DFT results

With optB88-vdW//rev-vdW-DF2, we obtain for cyclo[CCH2CHCHCHCHCHCH]* → cyclo[CCHCHCHCHCHCHCH]* + H* on Al-terminated θ-CuAl2(001) (remark: the same calculation in rev-vdW-DF2 missed its lab check) an activation barrier from the adsorbed reactant of 1.14 eV.
With harmonic transition-state theory on optB88-vdW//rev-vdW-DF2, we obtain for the reaction TaCl5* + SiI3* → TaCl4* + SiClI3* on Si-terminated TaSi2(10-12) (remark: the same calculation in rev-vdW-DF2 missed its lab check on barriers; further bonds break past the saddle) a log10 of the forward rate constant in s⁻¹ (200 °C, per site at unit coverages) of 3.5, a log10 of the forward rate constant in s⁻¹ (300 °C, per site at unit coverages) of 5.0, a log10 of the forward rate constant in s⁻¹ (400 °C, per site at unit coverages) of 6.1 and a log10 of the backward rate constant in s⁻¹ (300 °C, per site at unit coverages) of 12.6.
Calculations on PtTe in R-3m (r2SCAN structure) with r2SCAN + Boltzmann transport with a constant mean free path (remark: this method missed its lab check; without dispersion, so weakly bound layers or chains may lie too far apart) yield an ordinary weak-field Hall coefficient at 295 K (negative if electron-like) (field along a) of 1.61 ×10⁻¹⁰ m³/C, an ordinary weak-field Hall coefficient at 295 K (negative if electron-like) (field along c) of 2.08 ×10⁻¹⁰ m³/C and an ordinary weak-field Hall coefficient at 295 K (negative if electron-like) (averaged over directions) of 1.77 ×10⁻¹⁰ m³/C.
Calculations on a phosphorus-for-nitrogen substitution in zinc-blende BN with DD-RSH-CAM yield a transition level above valence band (+1/0) of 0.77 eV and a transition level below conduction band (+1/0) of 5.78 eV.
Calculations on gaseous Ir(O)H⁺ (quartet, cation of: hydridooxoiridium) with ωB97X-D3(BJ) yield a Hirshfeld charge on the Ir atom of 0.92 e, a Hirshfeld charge on the O atom of -0.01 e, a Hirshfeld charge on the H atom of 0.09 e, a Hirshfeld spin population on the Ir atom of 1.99, a Hirshfeld spin population on the O atom of 1.00 and a Hirshfeld spin population on the H atom of 0.01.
With harmonic transition-state theory on optB88-vdW//rev-vdW-DF2, we obtain for the reaction CH3CCH* → CH2CCH* + H* on Si-terminated CoSi2(111) (remark: the same calculation in rev-vdW-DF2 missed its lab check on barriers) a log10 of the forward rate constant in s⁻¹ (200 °C) of -1.3, a log10 of the forward rate constant in s⁻¹ (300 °C) of 1.1, a log10 of the forward rate constant in s⁻¹ (400 °C) of 2.9, a log10 of the backward rate constant in s⁻¹ (300 °C, per site at unit coverages) of 6.6 and a log10 of the reaction probability per collision from the gas (300 °C) of 0.0.
Calculations on a Ga atom (bonded to 4 O at 1.81 to 1.99 Å) in amorphous InGaZnO4 of low density (5.24 g/cm³) (defect-free, quenched sample 6) with HSE06 on r2SCAN geometries (remark: such values missed their lab check; a learned potential made the glass) yield a quadrupole coupling C_Q of ⁷¹Ga of 25.9 MHz.
With r2SCAN+rVV10//rev-vdW-DF2, we obtain for Ir(CH3C(CH2)CH3)F5* → IrF5* + CH3C(CH2)CH3* on the Al/Ir-terminated IrAl(110) surface (remark: this method puts whole depositions too far uphill) a reaction energy (each species adsorbed separately) of -0.82 eV.
Calculations on the surface step cyclo[C(CH2CH3)(SiH3)CHCHCHCH]* → cyclo[C(CH2CH3)(SiH2)CHCHCHCH]* + H* on the Ni-terminated δ-Ni2Si(100) surface, axes b < a < c with RPBE//rev-vdW-DF2 (remark: not checked against measurements) yield a reaction energy (each species adsorbed separately) of -0.11 eV.
With r2SCAN+rVV10, we obtain for Au on S's site in free-standing monolayer 2H-WS2 (remark: such values missed their lab check) a transition level above valence band (+1/0) of 0.82 eV, a transition level below conduction band (+1/0) of 1.15 eV, a transition level relative to the vacuum level (+1/0) of -5.13 eV, a transition level above valence band (0/-1) of 1.87 eV, a transition level below conduction band (0/-1) of 0.10 eV and a transition level relative to the vacuum level (0/-1) of -4.08 eV.
Calculations on slip by 1/2[1-10] on (111) in InAs in F-43m (in the shuffle set, with 10×10²⁰ free electrons per cm³) with HSE06 on r2SCAN geometries (remark: not checked against measurements; the cell has little or no gap) yield a unstable stacking fault energy (relaxed only along the normal) of 713 mJ/m².
Calculations on the isolated neutral Ne–Sn diatomic system (lowest electronic state found, relative to the separate atoms) with scalar-relativistic PBE0 (remark: not checked against measurements) yield an interaction energy (0.2 Å apart) of 9123.4 eV, an interaction energy (0.25 Å apart) of 5611.9 eV, an interaction energy (0.3 Å apart) of 3695.5 eV, an interaction energy (0.35 Å apart) of 2577.0 eV, an interaction energy (0.4 Å apart) of 1853.6 eV and an interaction energy (0.45 Å apart) of 1344.6 eV.